- C1 (CaF2-type) NiSi2 with Mn substituted on Ni sites at the Σ11 (113)[1-10] symmetric tilt grain boundary, Ni-site substitution at the site of greatest compression, GB area per solute 0.72 nm²: r2SCAN (remark: not checked against measurements) segregation energy from a substitutional site in bulk NiSi2 (negative if bound) 0.78 eV